Computed values

[r²SCAN + Kubo-Greenwood on PBEsol geometries] Rh (metallic rhodium) [Fm-3m, #225], randomly distributed H interstitials, 2.9 defects per 100 lattice sites, static lattice, directionally averaged (remark: not checked against measurements; the extrapolation to zero broadening is over 20% unsure; unreliable and perhaps mostly an artifact, as the method gives even the perfect crystal a sizable resistivity): residual resistivity = 0.82 μΩ cm, residual resistivity per defect concentration = 0.28 μΩ cm per % of sites
[LDA + Kubo-Greenwood on PBEsol geometries] Re₂Al [I4/mmm, #139], disorder due to antisite defects, S_LRO = 0.74, versus 1 for the ordered crystal and 0 for random site occupancy, static ions, orientational average (remark: not checked against measurements; a cell changed shape, which a film might not allow): residual resistivity = 203 μΩ cm
[r²SCAN + Kubo-Greenwood on PBEsol geometries] Ta (elemental tantalum) [Im-3m, #229], randomly distributed B interstitials, 3.0 defects per 100 lattice sites, static lattice, directionally averaged (remark: not checked against measurements): residual resistivity = 17.4 μΩ cm, residual resistivity per defect concentration = 5.8 μΩ cm per % of sites
[r²SCAN + Kubo-Greenwood on PBEsol geometries] Ti (titanium) [P6₃/mmc, #194], randomly distributed C interstitials, 6.2 defects per 100 lattice sites, static lattice, directionally averaged (remark: not checked against measurements): residual resistivity = 88.2 μΩ cm, residual resistivity per defect concentration = 14 μΩ cm per % of sites
[r²SCAN + Kubo-Greenwood on PBEsol geometries] TiSi₂ (titanium disilicide) [Fddd, #70], random substitution of titanium by silicon, 2.9 defects per 100 lattice sites, i.e. 9% of the Ti sublattice, static lattice, directionally averaged (remark: not checked against measurements): residual resistivity = 55.2 μΩ cm, residual resistivity per defect concentration = 19 μΩ cm per % of sites
[LDA + Kubo-Greenwood on PBEsol geometries] Al₂Ca with an amorphous structure, liquid-quenched, without atomic vibrations (remark: the same calculation in r2SCAN missed its lab check on glasses; a learned potential made the glass): residual resistivity = 164 μΩ cm
[r²SCAN + Kubo-Greenwood on PBEsol geometries] TaN (tantalum(III) nitride) [Fm-3m, #225], random substitution of nitrogen by hydrogen, 12.0 defects per 100 lattice sites, i.e. 24% of the N sublattice, static lattice, directionally averaged (remark: not checked against measurements; the perfect host distorts too; part may come from the host's own distortion): residual resistivity = 145 μΩ cm, residual resistivity per defect concentration = 12 μΩ cm per % of sites
[PBEsol + Kubo-Greenwood] amorphous Ir80C20, melt-quenched, atoms at rest (remark: the same calculation in r2SCAN missed its lab check on glasses; some light atoms bonded to each other; not fully relaxed; a learned potential made the glass): residual resistivity = 115 μΩ cm
[r²SCAN + Kubo-Greenwood on PBEsol geometries] RuAl (ruthenium monoaluminide) [Pm-3m, #221], vacancies created by randomly removing Ru atoms, 6.1 defects per 100 lattice sites, i.e. 12% of the Ru sublattice, static lattice, directionally averaged (remark: not checked against measurements): residual resistivity = 41.8 μΩ cm, residual resistivity per defect concentration = 6.8 μΩ cm per % of sites
[LDA + Kubo-Greenwood on PBEsol geometries] LiAl (lithium aluminide) [Fd-3m, #227], vacancies created by randomly removing Li atoms, 6.2 defects per 100 lattice sites, i.e. 12% of the Li sublattice, static lattice, directionally averaged (remark: not checked against measurements; over 15% unsure, as the sampled cells differ; the extrapolation to zero broadening is over 20% unsure; the cells have too few levels near the Fermi level for a sure extrapolation; unreliable and perhaps mostly an artifact, as the method gives even the perfect crystal a sizable resistivity): residual resistivity = 11.8 μΩ cm, residual resistivity per defect concentration = 1.9 μΩ cm per % of sites
[r²SCAN + Kubo-Greenwood on PBEsol geometries] AuAl2 [Fm-3m], randomly placed Au vacancies, 5.8 per 100 lattice sites, or 17% of the Au sites, atoms at rest, averaged over directions (remark: not checked against measurements; spin-orbit coupling, which is left out, would probably raise it; many defects may have changed form on relaxing): residual resistivity = 26.7 μΩ cm, residual resistivity per defect concentration = 4.6 μΩ cm per % of sites
[PBEsol + Kubo-Greenwood] NiSi (nickel monosilicide) [Pnma, #62], random substitution of nickel by platinum, 12.0 defects per 100 lattice sites, i.e. 24% of the Ni sublattice, static lattice, directionally averaged (remark: not checked against measurements): residual resistivity = 21.9 μΩ cm, residual resistivity per defect concentration = 1.8 μΩ cm per % of sites
[LDA + Kubo-Greenwood on PBEsol geometries] Rh₈₀N₂₀ with an amorphous structure, liquid-quenched, without atomic vibrations (remark: the same calculation in r2SCAN missed its lab check on glasses; some light atoms bonded to each other; a learned potential made the glass): residual resistivity = 94.0 μΩ cm
[r²SCAN + Kubo-Greenwood on PBEsol geometries] Ni₂Si (dinickel silicide) [Pnma, #62], randomly distributed O interstitials, 12.0 defects per 100 lattice sites, static lattice, directionally averaged (remark: not checked against measurements; a cell changed shape, which a film might not allow; not fully relaxed): residual resistivity = 192 μΩ cm, residual resistivity per defect concentration = 16 μΩ cm per % of sites
[PBEsol + Kubo-Greenwood] WC (tungsten monocarbide) [P-6m2, #187], random substitution of tungsten by silicon, 2.9 defects per 100 lattice sites, i.e. 6% of the W sublattice, static lattice, directionally averaged (remark: not checked against measurements): residual resistivity = 227 μΩ cm, residual resistivity per defect concentration = 77 μΩ cm per % of sites
[r²SCAN + Kubo-Greenwood on PBEsol geometries] Ta₂N (tantalum heminitride) [P-3m1, #164], random substitution of nitrogen by carbon, 12.1 defects per 100 lattice sites, i.e. 36% of the N sublattice, static lattice, directionally averaged (remark: not checked against measurements; the extrapolation to zero broadening is over 20% unsure; may be somewhat high, as the method gives the perfect crystal a resistivity too): residual resistivity = 5.2 μΩ cm, residual resistivity per defect concentration = 0.43 μΩ cm per % of sites